DFT results

r2SCAN+SOC run on trigonal FrLi₃S₂ (P-3m1) finished: electron band mass = 0.41 m0
MACE-MPA-0 (machine-learned potential) run on TiRhCuAl (F-43m) finished: longitudinal wave speed c_L in a polycrystal = 5.660 km/s, transverse wave speed c_T in a polycrystalline solid = 2.541 km/s, Debye temperature from elastic constants = 352.9 K
r2SCAN+SOC run on rhombohedral Al₅As₂BiP₂ (R3m), biaxial ε_∥ = -1%, (0001) plane finished: DOS within ~0.2 eV of E_F = 0.070 states/eV per atom
DFT-PBEsol run on trigonal Mg₃S₅SeZn₃ (P3m1) (remark: without LO-TO splitting) finished: highest Γ-point phonon frequency = 406 cm-1
DFT-r2SCAN run on tetragonal PtRu (P4/mmm) (remark: without LO-TO splitting) finished: highest Γ-point phonon frequency = 205 cm-1
PBEsol+DMFT run on tetragonal Al₂Mn (P4/mmm) finished: largest local d moment surviving at long times in the paramagnet = 1.303 Bohr magnetons, largest instantaneous d-shell moment m_inst = 2.276 Bohr magnetons, quasiparticle mass enhancement = 2.860
DFT-PBEsol run on monoclinic MnNiP₄ (P2/m) finished: K_0 = 179 GPa
TPSSh run on orthorhombic ordered CaTe₀.₂Se₀.₈ (Immm), pressurized to 0.5 GPa finished: calculated direct gap E_g,dir = 2.583 eV
DFT-r2SCAN run on Cu2GaAlTe4 (I-4) finished: enthalpy of formation = -0.39 eV atom⁻¹
DFT-PBEsol run on hexagonal LaSiZn (P-6m2), (0001)-plane biaxial strain: +3%, cell clamped out of plane (remark: without LO-TO splitting) finished: highest Γ-point phonon frequency = 282 cm-1
mBJ run on tetragonal MoO₈SnY₂ (I-4) finished: electron band mass = 3.66 m0
PET-OMAD-S (machine-learned potential) run on orthorhombic Ir₂RhTa₃Zr₆ (Cmmm), (100)-plane biaxial strain: +2.25%, cell clamped out of plane (remark: without LO-TO splitting) finished: highest Γ-point phonon frequency = 195 cm-1
DFT-PBEsol run on beta-gallia (C2/m) (remark: without LO-TO splitting) finished: highest Γ-point phonon frequency = 734 cm-1; vs experiment: highest zone-centre phonon = 766.7 cm⁻¹ (β, 298 K, Ag(10), highest Raman-active mode)
DFT-r2SCAN run on rocksaline MgMoN₂, biaxial ε_∥ = +1.6%, (11-20) plane finished: calculated direct gap E_g,dir = 1.701 eV
DFT-PBEsol run on Zn5S2Se2Te (I-4m2) (remark: doubtful) finished: static dielectric constant ε_0 = 10.3
DFT (LDA) run on InAsS (P21/m) finished: atomic volume = 20.7 Å³ per atom